GGA-PBE predicts that tetragonal ordered ZnSe0.4Te0.6 (space group I-4m2, No. 119) (uniaxially strained by +1.5% along [001]) has a strain energy per atom of 0.700 meV per atom and a stress along the uniaxial loading direction (positive for tension) of 0.629 GPa. r2SCANh predicts that tetragonal ordered Zr0.75Ti0.25O2 (space group I-42m, No. 121) has a calculated band gap of 4.73 eV. r²SCAN predicts that tetragonal InGe2NbO6 (space group P4/mmm, No. 123) (remark: doubtful: it includes the strain energy of another functional's geometry) has a ΔE_f of -1.42 eV/atom. PET-OMAD-S (machine-learned potential) predicts that monoclinic PdNi3Sn2Si2 (space group Pm, No. 6) (biaxially strained by -1% in the (001) plane) has a volume per atom of 14.9 Å³ per atom. GGA-PBE gives cubic ordered Rb0.5K0.5Au (space group Fm-3m, No. 225) a lowest q = 0 optical phonon frequency ν_opt (minus sign if imaginary) of 22.23 cm^-1. When LiTaO3 (hexagonal, R3c) is measured, the formation enthalpy is -1419.2 kJ/mol (298 K). r2SCAN+rVV10 gives orthorhombic lithium tantalate (space group Cmcm, No. 63) a ΔE_f of -2.75 eV/atom. DFT-LDA predicts that TiSi2O6 (space group C222) (P2 order with 33% unlike pairs) has a ΔE_f of -3.15 eV/atom. GGA-PBEsol predicts that cubic La2FeHfS6 (space group Fm-3m, No. 225) has a ΔE_f of -1.48 eV/atom.